reaction Ni(dmap)* → Ni* + dmap* on Al-terminated NiAl(100), dmap: 1-dimethylamino-2-propoxide / r2SCAN+rVV10//rev-vdW-DF2 (remark: the same calculation in rev-vdW-DF2 missed its lab check) / Ea from the adsorbed reactant 0.75 eV
reaction EtCpH* → (EtCp)* + H* on Al/Ru-terminated RuAl(110), EtCpH: 1-ethylcyclopentadiene / r2SCAN+rVV10//rev-vdW-DF2 (remark: the same calculation in rev-vdW-DF2 missed its lab check; the slab's lower magnetic state isn't used) / Ea from the adsorbed reactant 0.26 eV / apparent activation energy relative to the gas-phase reactant -2.12 eV
the reaction Ru(cyclo[CH2CHCHCHCHCH])(PhEt)* → Ru(PhEt)* + cyclo[CH2CHCHCHCHCH]* on Ru(10-11), PhEt: ethylbenzene / r2SCAN+rVV10//rev-vdW-DF2 (remark: the same calculation in rev-vdW-DF2 missed its lab check; an adsorbate's ring lies on the surface, and has nearly left its metal; the saddle is mainly another motion than the bond's breaking) / Ea from the adsorbed reactant 0.25 eV
decomposition of surface-bound Ni(CH2CHCH2) to Ni* and CH2CHCH2* on Al-terminated Ni2Al3 (10-11) / optB88-vdW//rev-vdW-DF2 (remark: the same calculation in rev-vdW-DF2 missed its lab check) / Ea from the adsorbed reactant 0.74 eV